DFT results

| compound | symmetry | case | theory | remark | result |
|---|---|---|---|---|---|
| TiNbAlN | P-6m2, hexagonal | (11-20) slab, film thickness 7.5 Å | PBEsol | - | work function 3.47 eV |
| Ba2AuO2Br | R-3m | - | r2SCAN | - | lattice constant a 4.340 Å; lattice constant c 29.91 Å |
| CaCu2Zn2 | I4/mmm, tetragonal | gallium atom occupying a zinc lattice site (Ga_Zn), 1-in-10 replacement | PBEsol | - | substitution energy -0.42 eV |
| ZrTi6Sb6 | P6/mmm, hexagonal | hafnium atom occupying a titanium lattice site (Hf_Ti), 1-in-12 replacement | r2SCAN | - | density of states within about 0.4 eV of the Fermi level 0.524 states/eV per atom |
| CaCuAs | I41md, tetragonal | - | HSE06 | - | calculated band gap 0.00 eV |
| Sc2CdSe4 | I41/amd, tetragonal | titanium atom occupying a scandium lattice site (Ti_Sc), 1-in-8 replacement | PBEsol+DMFT | - | largest lasting moment of a d shell in the paramagnet 0.897 μB; largest instantaneous moment of a d shell 1.525 μB |
| Rb3K5Pd4S4Se4 | P1, triclinic | - | r2SCAN | - | mean distance from K to its 11 nearest neighbours 3.487 Å |
| MgScCu2 | Fm-3m | - | TM | doubtful: it includes the strain energy of another functional's geometry | energy of formation -0.14 eV/atom |
| SnGeO3 | R-3 | - | LDA | - | median energy of the optical transitions 6.550 eV |
| Lu4Sc2Zn5Si | Cm | - | r2SCAN | - | volume 19.8 Å³/atom |
| In5Ga2Sn4 | C2/m, monoclinic | neutral gallium vacancy (V_Ga), simulation box of 33 atoms | HSE06 | - | density of states within about 0.4 eV of the Fermi level 0.418 states/eV per atom |
| Ag4CuIn | P3m1, trigonal | - | r2SCAN | - | density of states within about 0.2 eV of the Fermi level 0.231 states/eV per atom |
| Mg3Zn5S5Se3 | Pm, monoclinic | phosphorus atom occupying a selenium lattice site (P_Se) (site 3 of 3), 1-in-6 replacement | PBEsol | doubtful: the moment doesn't fit the electron count, so bands are partly filled on this k-mesh | net spin moment of the cell 0.556 μB; largest spin moment on one atom 0.149 μB |
| CrS2 | R3m, rhombohedral | ultrathin sheet, 4-layer | r²SCAN+D3(BJ) | - | cleavage energy 0.45 J/m2 |
| YNiF5 | C2/c | (110) surface, 10.1 Å film | r²SCAN+rVV10 | not the ground state | net moment 0.29 μB/atom |
| LaY2ScO6 | Cm, monoclinic | (010) slab, film thickness 3.7 Å | r2SCAN | - | ionization energy 4.76 eV |